DFT results

- thermal ALD of Mo on the Mo(110) surface from alternating pulses of Mo(C6H6)(CO)3 and 1,3-cyclohexadiene (CHD), doses: 10 Pa for 2 s then 100 Pa for 10 s, with 5 s purges, chd: 1,3-cyclohexadiene: a mean-field microkinetic model on rev-vdW-DF2 (worse than guessing on published processes) (remark: this model missed its lab check; the model has no sink for the precursor's carbon, so any that stays limits growth; no growth of Mo, with solid C favoured; that may be false, as this functional puts deposition too far uphill) net growth per cycle of molybdenum at a deposition temperature of 300 °C 0.026 atoms/nm²
- thermal ALD, film: MoSi2, starting surface: tetragonal MoSi2(112), Si-terminated, pulse sequence: Mo(PF3)6, Si2Cl6, H2, doses: 10 Pa for 2 s then 100 Pa for 10 s then 100 Pa for 10 s, with 5 s purges: a mean-field microkinetic model on optB88-vdW//rev-vdW-DF2 (worse than guessing on published processes) (remark: this model missed its lab check; no growth of MoSi2; that may be false, as this functional puts deposition too far uphill) net growth per cycle of molybdenum at a deposition temperature of 100 °C 0.00 atoms/nm², net growth per cycle of silicon at a deposition temperature of 100 °C 0.00 atoms/nm², net growth per cycle of molybdenum at a deposition temperature of 200 °C 0.00 atoms/nm², net growth per cycle of silicon at a deposition temperature of 200 °C 0.00 atoms/nm², net growth per cycle of molybdenum at a deposition temperature of 300 °C 0.00 atoms/nm², net growth per cycle of silicon at a deposition temperature of 300 °C 0.00 atoms/nm²